DFT results

compound & case & method & remark & theoretical band gap of the slab (before the kick) [eV] \\
\hline
initially bare Ge(100), with buckled dimers (p(2×2)), then modified (added HCl: 1.6 per nm²) & recoil ejection of Cl from the surface, kick along the outward normal to the Cl atom, which has 1 Cl-Ge bond to the surface and is outermost, 1.28 nm² cell at 0 K & r2SCAN meta-GGA & on a coarse k-mesh that may miss the band edges & 0.79 \\